Calculated properties

[HSE06 ΔSCF on r2SCAN+rVV10 geometries] α-cristobalite SiO2 (101) with silanol number αOH = 4.9 nm⁻² (single silanols), C atom (in C6H18HfN3; bonded to 3 H and N; one of 2 alike) of the adsorbed product of the step O-Hf(NEtMe)3* + NH3 → O-Hf(NH2)(NEtMe)2* + HNEtMe (earlier: Hf(NEtMe)4 binds at O-H and loses NEtMe as HNEtMe), coverage 0.61 per nm² (remark: not checked against measurements; the product may have lower forms): core-level C 1s binding-energy shift (relative to C bonded to 3 H and N in gaseous Hf(NEtMe)4, a mean over 4 such atoms) = -0.05 eV
[r2SCAN ΔSCF on r2SCAN+rVV10 geometries] hydroxylated wurtzite ZnO(10-10) (OH_t 3.0 nm⁻², OH_br 3.0 nm⁻², H2O 3.0 nm⁻²), C atom (in C5H7O2; bonded to 3 H and C; one of 2 alike) of reacted acetylacetone (enol) (split into C5H7O2 (on Zn) and H (on O)), coverage 0.75 per nm² (remark: not checked against measurements; other products may be lower): core-level C 1s binding-energy shift (relative to C bonded to 3 H and C in gaseous Hacac, a mean over 2 such atoms) = -1.06 eV, initial-state part of the C 1s shift (relative to C bonded to 3 H and C in gaseous Hacac, a mean over 2 such atoms) = 0.06 eV, final-state (screening) part of the C 1s shift (relative to C bonded to 3 H and C in gaseous Hacac, a mean over 2 such atoms) = -1.12 eV
[r2SCAN ΔSCF on r2SCAN+rVV10 geometries] hydroxylated monoclinic HfO2(-111), with 2.3 terminal OH, 2.3 bridging OH and 2.3 H2O per nm², C atom (bonded to 3 H and C) of intact adsorbed EtSH, coverage 0.76 per nm² (remark: not checked against measurements): core-level C 1s binding-energy shift (relative to C bonded to 3 H and C in gaseous EtSH) = -0.78 eV, initial-state part of the C 1s shift (relative to C bonded to 3 H and C in gaseous EtSH) = 0.41 eV, final-state (screening) part of the C 1s shift (relative to C bonded to 3 H and C in gaseous EtSH) = -1.19 eV
[r2SCAN ΔSCF on r2SCAN+rVV10 geometries] hydroxylated anatase TiO2(001) at a terminal OH coverage of 4.7 nm⁻², C atom (bonded to 2 H, N and C; one of 2 alike) of intact adsorbed trimethyl(pyrrolidino)silane, coverage 0.78 per nm² (remark: not checked against measurements; the real surface's full reconstruction is left out; at best metastable, as a reacted form is lower): core-level C 1s binding-energy shift (relative to C bonded to 2 H, N and C in gaseous SiMe3(NC4H8)) = -0.54 eV, initial-state part of the C 1s shift (relative to C bonded to 2 H, N and C in gaseous SiMe3(NC4H8)) = 0.81 eV, final-state (screening) part of the C 1s shift (relative to C bonded to 2 H, N and C in gaseous SiMe3(NC4H8)) = -1.35 eV
[HSE06 ΔSCF on r2SCAN+rVV10 geometries] hydroxylated α-Al2O3(1-102) (4.1 terminal OH/nm², 4.1 bridging OH/nm²), C atom (in C2H5S; bonded to 3 H and C) of reacted EtSH (split into C2H5S (on Al) and H (on O)), coverage 0.82 per nm² (remark: not checked against measurements; other products may be lower): core-level C 1s binding-energy shift (relative to C bonded to 3 H and C in gaseous EtSH) = -1.10 eV
[r2SCAN ΔSCF on r2SCAN+rVV10 geometries] hydroxylated monoclinic ZrO2 (001) facet with 7.5 μ-OH groups per nm², C atom (in C7H11HfN; bonded to H, 2 C and Hf; one of 5 alike) of the adsorbed product of the step O-H* + O-Hf(C5H5)(NMe2)2* → (O)2Hf(C5H5)(NMe2)* + HNMe2 (earlier: HfCp(NMe2)3 binds at O-H and loses NMe2 as HNMe2), coverage 0.93 per nm² (remark: not checked against measurements; the product may have lower forms): core-level C 1s binding-energy shift (relative to C bonded to H, 2 C and Hf in gaseous HfCp(NMe2)3) = -0.26 eV, initial-state part of the C 1s shift (relative to C bonded to H, 2 C and Hf in gaseous HfCp(NMe2)3) = 0.62 eV, final-state (screening) part of the C 1s shift (relative to C bonded to H, 2 C and Hf in gaseous HfCp(NMe2)3) = -0.88 eV
[r2SCAN ΔSCF on r2SCAN+rVV10 geometries] bare Mo(110) surface, C atom (in C4H11NSi; bonded to 2 H, N and C) of reacted SiH3(NEt2) (split into C4H11NSi (on Mo) and 2 × H (on Mo)), coverage 0.89 per nm² (remark: not checked against measurements; other products may be lower): core-level C 1s binding-energy shift (relative to C bonded to 2 H, N and C in gaseous SiH3(NEt2), after adding the adsorbate-free surface's work function) = -0.89 eV, initial-state part of the C 1s shift (relative to C bonded to 2 H, N and C in gaseous SiH3(NEt2), after adding the adsorbate-free surface's work function) = 1.29 eV, final-state (screening) part of the C 1s shift (relative to C bonded to 2 H, N and C in gaseous SiH3(NEt2), after adding the adsorbate-free surface's work function) = -2.18 eV
[r2SCAN ΔSCF on r2SCAN+rVV10 geometries] bare Cu(100) surface, C atom (in C6H18N3Ti; bonded to 3 H and N; one of 6 alike) of the adsorbed product of the step Ti(NMe2)4 → Ti(NMe2)3* + NMe2*, coverage 0.99 per nm² (remark: not checked against measurements; the product may have lower forms; the hole is probably overscreened in this small cell; a charge-transfer final state, so the main line may lie higher): core-level C 1s binding-energy shift (relative to C bonded to 3 H and N in gaseous Ti(NMe2)4, a mean over 8 such atoms, after adding the adsorbate-free surface's work function) = 0.01 eV, final-state (screening) part of the C 1s shift (relative to C bonded to 3 H and N in gaseous Ti(NMe2)4, a mean over 8 such atoms, after adding the adsorbate-free surface's work function) = -1.49 eV